{"formula": "wurtzite-phase GaN(0001) capacitor with LaO-terminated LaNiO3(001) top and bottom electrodes shorted together", "case": "8 cation planes thick, cubic perovskite LaNiO3 strained to fit the film, single domain, at the interface that the polarization points toward", "xc": "r2SCAN+rVV10", "remark": "not checked against measurements; an electrode reconstructed; an interface reacted", "areal density of Ga(film)–O(electrode) contacts [per nm²]": 6.8, "shortest Ga(film)–O(electrode) distance [Å]": 1.85, "average Ga(film)–O(electrode) contact distance [Å]": 1.86, "areal density of Ga(film)–La(electrode) contacts [per nm²]": 20.5, "shortest Ga(film)–La(electrode) distance [Å]": 3.13, "average Ga(film)–La(electrode) contact distance [Å]": 3.64}